1. amorphous InGaZnO4 (cooled at 270 K/ps), O atom (bonded to 2 In and 2 Ga; 3.92 Å from the defect) at an O vacancy (charge 0; the missing O was bonded to 1 In, 2 Ga and 1 Zn; nearest metals In at 1.2 Å, Ga at 1.7 Å, Ga at 2.3 Å, Zn at 2.6 Å and In at 3.6 Å): r2SCAN meta-GGA (remark: such values missed their lab check; a learned potential made the glass) ¹⁷O C_Q -1.73 MHz, electric-field-gradient (EFG) asymmetry η 0.76